First-principles data

compound & symmetry & system & method & remark & formation enthalpy [eV] \\
\hline
Zr4Ru7Ge6 & #229 & neutral vacancy on the ruthenium sublattice (VRu) (12-fold site), 34-atom host supercell, chemical potentials taken from the elemental phases & r2SCAN+D3(BJ)-ATM & doubtful: it includes the strain energy of another functional's geometry & 1.84 \\
TiNb3 & #225 & neutral vacancy on the niobium sublattice (VNb) (next to 4 Nb and 4 Ti), Ti-rich case, periodic cell with 32 atoms & LDA & doubtful: it includes the strain energy of another functional's geometry & 2.83 \\
Ca2RhPt3Sn4 & #115 & neutral vacancy on the tin sublattice (VSn) (site 1 of 3), 30-atom host supercell, chemical potentials taken from the elemental phases & PET-MAD-S 1.6 (machine-learned potential) & - & 1.67 \\
In2GaAlP4 & #7 & neutral indium antisite on the phosphorus site (InP) (next to 1 Al, 2 Ga and 1 In), 32-atom host supercell, chemical potentials taken from the elemental phases & PBEsol+D3(BJ) & doubtful: it includes the strain energy of another functional's geometry & 2.49 \\
Au3Ag3Al2 & #189 & neutral interstitial oxygen (O_i), 24-atom host supercell, chemical potentials taken from the elemental phases & LDA & doubtful: it includes the strain energy of another functional's geometry & -2.36 \\
Cs3MnH5 & #140 & neutral interstitial hydrogen (H_i), 36-atom host supercell, chemical potentials taken from the elemental phases & SevenNet-0 (machine-learned potential) & - & -0.41 \\
Ta2MoVS8 & Pmm2 & neutral H interstitial, 24-atom cell, from the pure elements & r2SCAN+D3(BJ) & - & 0.00 \\
SrRh6As4 & P-6m2 & neutral C interstitial, 33-atom cell, from the pure elements & TM & doubtful: it includes the strain energy of another functional's geometry & 3.44 \\
Fe2Co3Pt & #164 & neutral iron antisite on the cobalt site (FeCo) (11-fold site), 36-atom host supercell, chemical potentials taken from the elemental phases & r2SCAN & - & 0.01 \\
IrAlO4 & #109 & neutral vacancy on the iridium sublattice (VIr), 48-atom host supercell, chemical potentials taken from the elemental phases & r2SCAN+SOC & doubtful: it includes the strain energy of another functional's geometry & 8.75 \\
In3Al2N3As2 & Cm & neutral Al vacancy (3-fold site), 30-atom cell, from the pure elements & r2SCAN+SOC & - & 4.83 \\
La2Ni3ZnSi4 & #115 & neutral vacancy on the silicon sublattice (VSi) (site 3 of 3), 30-atom host supercell, chemical potentials taken from the elemental phases & PBEsol & - & 2.84 \\